| compound | symmetry | case | functional | remark | result |
|---|---|---|---|---|---|
| ScNi2 | Fd-3m | +1.8% shear strain between [110] and [001] | DFT-PBEsol | - | density of electronic states g(E) within roughly 0.2 eV on either side of the Fermi level 0.715 states/eV per atom; strain energy Es 1.143 meV/atom; σ_shear 1.545 GPa |
| Ag5NiSn2 | Pmm2, orthorhombic | uniaxial strain ε = +1.6% along [001] | PW91 | - | density of electronic states g(E) within roughly 0.2 eV on either side of the Fermi level 0.328 states/eV per atom |
| AuBiSn2 | P-3m1, trigonal | - | WC | - | density of electronic states g(E) within roughly 0.2 eV on either side of the Fermi level 0.458 states/eV per atom; avg. Fermi velocity vF 9.551 10⁵ m/s |
| CrMoN2 | P-3m1 | +2.25% uniaxial strain along [1-100], other dimensions held | DFT-r2SCAN | - | density of electronic states g(E) within roughly 0.2 eV on either side of the Fermi level 0.652 states/eV per atom; avg. Fermi velocity vF 4.460 10⁵ m/s |
| CoPtNi3Al3 | Pm | +6.75% shear strain between [001] and [010] | DFT-PBEsol | - | density of electronic states g(E) within roughly 0.2 eV on either side of the Fermi level 0.575 states/eV per atom; strain energy Es 16.86 meV/atom; σ_shear 6.683 GPa |
| GeSn2 | I-4m2, tetragonal | - | r2SCAN+rVV10 | doubtful | density of electronic states g(E) within roughly 0.2 eV on either side of the Fermi level 0.034 states/eV per atom |
| Al6Cu2Ru | I4/mmm, tetragonal | at p = 3 GPa | DFT-r2SCAN | - | density of electronic states g(E) within roughly 0.2 eV on either side of the Fermi level 0.392 states/eV per atom |
| ordered Zr0.5Ti0.5Si2 | F222, orthorhombic | - | vdW-DF2 | - | density of electronic states g(E) within roughly 0.2 eV on either side of the Fermi level 0.394 states/eV per atom |